{"compound": "amorphous InGaZnO₄ generated with a cooling rate of 270 K/ps", "system": "O atom (bonded to 1 In, 1 Ga and 2 Zn; 2.82 Å from the defect) at an O vacancy holding two H (charge +2; as one H on metal and a hydroxyl; the missing O was bonded to 2 In and 2 Zn; nearest metals Zn at 1.7 Å, Zn at 1.9 Å, In at 2.9 Å, In at 3.4 Å and Ga at 3.5 Å)", "method": "HSE06 on r2SCAN geometries", "remark": "such values missed their lab check; a learned potential made the glass; includes a lasting rearrangement of the glass", "C_Q(¹⁷O) [MHz]": 1.33}
{"compound": "amorphous In-Ga-Zn oxide (In:Ga:Zn = 5:1:3)", "system": "O atom (bonded to 3 In and 1 Zn; 3.02 Å from the defect) at an O vacancy (charge +2; the missing O was bonded to 3 In; nearest metals In at 2.1 Å, In at 2.4 Å, In at 2.5 Å, Ga at 3.1 Å and Zn at 3.5 Å)", "method": "LAK on r2SCAN geometries", "remark": "such values missed their lab check; a learned potential made the glass", "C_Q(¹⁷O) [MHz]": 3.57}
{"compound": "a-In–Ga–Zn–O with cation ratio In:Ga:Zn = 4:2:3", "system": "O atom (bonded to 2 In and 1 Zn; 4.00 Å from the defect) at interstitial H (charge -1; as a hydroxyl; nearest metals In at 2.3 Å, Zn at 2.5 Å, In at 2.6 Å, Zn at 2.8 Å and In at 2.9 Å)", "method": "DFT-r2SCAN", "remark": "such values missed their lab check; a learned potential made the glass; metals trap two of the electrons, and in HSE06 such forms are almost never as stable as charge +1; includes a lasting rearrangement of the glass", "C_Q(¹⁷O) [MHz]": -2.53, "η_Q": 0.85}
{"compound": "amorphous In-Ga-Zn oxide (In:Ga:Zn = 10:1:1)", "system": "O atom (bonded to 4 In; to 3 In without the defect; 3.88 Å from the defect) at an O vacancy (charge +2; the missing O was bonded to 4 In; nearest metals In at 2.3 Å, In at 2.4 Å, In at 2.4 Å, In at 2.8 Å and In at 3.4 Å)", "method": "HSE06 on r2SCAN geometries", "remark": "such values missed their lab check; a learned potential made the glass", "C_Q(¹⁷O) [MHz]": 3.37}
{"compound": "non-crystalline Ga₂O₃", "system": "O atom (bonded to 3 Ga; 3.85 Å from the defect) at an O vacancy (charge +2; the missing O was bonded to 4 Ga; nearest metals Ga at 1.9 Å, Ga at 2.1 Å, Ga at 2.4 Å, Ga at 2.6 Å and Ga at 3.1 Å)", "method": "HSE06 on r2SCAN geometries", "remark": "such values missed their lab check; a learned potential made the glass", "C_Q(¹⁷O) [MHz]": 7.07}
{"compound": "a-In–Ga–Zn–O with cation ratio In:Ga:Zn = 2:3:1", "system": "O atom (bonded to 1 In and 2 Ga; 2.83 Å from the defect) at an O vacancy holding one H (charge -1; as H on metal; the missing O was bonded to 1 In and 2 Ga; nearest metals Ga at 1.8 Å, Ga at 1.8 Å, In at 2.1 Å, Ga at 3.6 Å and Ga at 3.6 Å)", "method": "LAK on r2SCAN geometries", "remark": "such values missed their lab check; a learned potential made the glass; it may ionize in a larger cell; metals trap two of the electrons, and in HSE06 such forms are almost never as stable as charge +1", "C_Q(¹⁷O) [MHz]": 4.70}
{"compound": "a-In–Ga–Zn–O with cation ratio In:Ga:Zn = 2:1:1", "system": "O atom (bonded to 3 In; 3.24 Å from the defect) at an O vacancy (charge +2; the missing O was bonded to 2 In and 1 Ga; nearest metals In at 2.3 Å, Ga at 2.4 Å, In at 2.4 Å, In at 2.7 Å and Ga at 3.5 Å)", "method": "DFT-r2SCAN", "remark": "such values missed their lab check; a learned potential made the glass; includes a lasting rearrangement of the glass", "C_Q(¹⁷O) [MHz]": 3.57, "η_Q": 0.14}
{"compound": "non-crystalline In-Ga oxide of metal composition In:Ga = 1:1", "system": "O atom (bonded to 1 In and 2 Ga; to 2 In and 2 Ga without the defect; 2.98 Å from the defect) at interstitial H (charge -1; as H on metal; nearest metals In at 1.9 Å, In at 2.3 Å, In at 2.7 Å, In at 3.2 Å and Ga at 3.4 Å)", "method": "DFT-r2SCAN", "remark": "such values missed their lab check; a learned potential made the glass; usually not the lowest form at this charge", "C_Q(¹⁷O) [MHz]": 4.00, "η_Q": 0.59}
{"compound": "a-In–Ga–Zn–O with cation ratio In:Ga:Zn = 2:2:1", "system": "O atom (bonded to 3 In and 1 Ga; to 2 In and 1 Ga without the defect; 2.56 Å from the defect) at interstitial H (charge -1; as a hydroxyl; nearest metals Ga at 2.4 Å, In at 2.6 Å, In at 2.7 Å, In at 3.2 Å and In at 3.2 Å)", "method": "HSE06 on r2SCAN geometries", "remark": "such values missed their lab check; a learned potential made the glass; metals trap two of the electrons, and in HSE06 such forms are almost never as stable as charge +1; includes a lasting rearrangement of the glass; the sign means little, as η is near 1", "C_Q(¹⁷O) [MHz]": -5.05}
{"compound": "non-crystalline In₂O₃", "system": "O atom (bonded to 4 In at 2.08 to 2.39 Å), defect-free, quenched sample 1", "method": "LAK on r2SCAN geometries", "remark": "such values missed their lab check; a learned potential made the glass", "C_Q(¹⁷O) [MHz]": 1.92}
{"compound": "a-In–Ga–Zn–O with cation ratio In:Ga:Zn = 3:1:2", "system": "O atom (bonded to 2 In and 1 Ga; 3.18 Å from the defect) at an O vacancy (charge +2; the missing O was bonded to 2 In and 1 Ga; nearest metals In at 2.3 Å, In at 2.4 Å, Ga at 2.6 Å, Zn at 3.4 Å and Ga at 3.5 Å)", "method": "HSE06 on r2SCAN geometries", "remark": "such values missed their lab check; a learned potential made the glass", "C_Q(¹⁷O) [MHz]": 5.34}
{"compound": "a-In–Ga–Zn–O with cation ratio In:Ga:Zn = 2:1:3", "system": "O atom (bonded to 1 In, 1 Ga and 2 Zn at 1.90 to 2.23 Å), defect-free, quenched sample 2", "method": "DFT-r2SCAN", "remark": "such values missed their lab check; a learned potential made the glass", "C_Q(¹⁷O) [MHz]": 4.03, "η_Q": 0.36}